Calculated properties

TASK gives K2TaNbO6 (Cm, No. 8) (uniaxial [001] strain of +1%) (remark: doubtful) an electron effective mass of 0.69 electron masses. SOGGA11 gives InGa2AlSb4 (P-42m, No. 111) (remark: doubtful: the gap is so narrow that the bands may be inverted) an electron effective mass of 0.05 electron masses.